NiPt2CoSi4 in Pm, under uniaxial strain of -2% in the [001] direction by GGA-PBE -> V/N 13.5 Å³ per atom
SnGa8GeO16 in P-1, -3% (010) biaxial strain by HSE06@PBE -> calculated E_g^dir 4.241 eV